Calculated properties

According to r2SCAN, the monoclinic Ba₂Ni₂Ga₃Ge (2 0 1̄) surface (Cm) (non-spin-polarized) has an E_surf of 0.88 J/m^2.
At the HSE06 level, trigonal K₂BaO₂ (P3̄m1) shows a computed energy band gap of 3.76 eV.
According to PBE, tetragonal Rb₄LiSiO₄ (I4̄) has a net magnetization of 0.00 μB/atom.
According to PBE, the B-segregated Σ3(111) GB in Mo has a W_sep of 4.55 J/m^2, an embrittling potency of -0.933 eV per solute, a segregation energy of the most weakly bound solute of -2.60 eV and an excess free volume per unit boundary area of 0.421 Å.
At the r2SCAN level, orthorhombic Ac₂Rh₅B₄ (Fmmm) shows a ρ of 10.29 g cm⁻³, a formation energy ΔEcp relative to the most competing phases of 3 meV per atom, a cohesive energy per atom of 6.05 eV/atom and a total density of states (TDOS) at EF of 0.31 per eV per atom.
At the r2SCAN level, the tetragonal BaPt₂As₂ (1 1 3) surface (P4/nmm) shows an E_surf of 0.58 J/m^2.
According to VASP (PBEsol with hybrid band edges), CuScO₂ doped to 10^19.85 cm⁻³ with magnesium and prepared at a growth temperature of 835 °C, a copper share of 0 and an anion share of 1 has a log₁₀(p/cm⁻³) of 16.36 and a solute supersaturation Δμ of -0.289 eV.
According to PET-MAD, the (001) surface of NdNiRuSb2 (P4/nmm) has a CO dissociation TS energy from a machine-learning potential on structures it optimized of 0.84 eV, an adsorption energy of intact CO from a machine-learned potential, with geometries optimized by the same potential of -0.78 eV and an E_ads(dissociated CO, adjacent fragments, MLIP//MLIP) of -0.23 eV.